Simulation summary

Calculations on a surface Hf atom (bonded to 6 O, and to C of the adsorbate; 0.8 Å below the adsorbate-free surface's top heavy atom) beside reacted AlEt3 (split into C4H10Al (on Hf and O) and C2H5 (on Hf)) on bare m-HfO₂(001) surface (coverage 0.95 per nm²) with HSE06 ΔSCF on r²SCAN+rVV10 geometries (remark: its lab check passed, but had no case like this; the surface is metastable, as it has a lower form; its calibration, in a metal, may not carry over; other products may be lower; less sure for a transition metal in a compound) yield a Hf 4f7/2 core-level binding energy (CLBE, from the surface's pre-adsorption vacuum level, aligned to one measured peak) of 22.14 eV.